1. MgHf(BO3)2 (01-12) (#148): r2SCAN+rVV10 surface energy σ 1.15 J/m²
2. Zr2Ge3 (#137), spin-restricted: r2SCAN enthalpy of formation -0.72 eV per atom
3. ordered CdSn0.6Ge0.4N2 (#33): the study of doping limits (r2SCAN, against HSE06's band edges) n-type doping limit below the CBM -1.78 eV, p-type doping limit relative to the valence band maximum 1.52 eV
4. BaCr4S7 (#14): r2SCAN total magnetic moment per atom 0.00 μ_B/atom
5. calcite-type GaBO3 (#167): a search for surface states (r2SCAN) semilocal-DFT surface bandgap 4.00 eV
6. PdGeSb (#14): r2SCAN shear elastic modulus 46 GPa, modulus of elasticity 121 GPa
7. CaLaFeTaO6 (#7): r2SCAN+U enthalpy of formation -3.16 eV per atom
8. WB2S4 (#174): r2SCAN with spin-orbit coupling r²SCAN spin-splitting energy ΔE at the VBM 0.000 meV, r2SCAN k-linear spin-splitting coefficient at the VBM 0.00 eV Å, Rashba contribution to the spin texture at the valence band edge (r2SCAN) 0.00 %, spin splitting at the bottom of the conduction band with the r2SCAN meta-GGA 215 meV, valley splitting at the valence band maximum (r2SCAN) 0.000 meV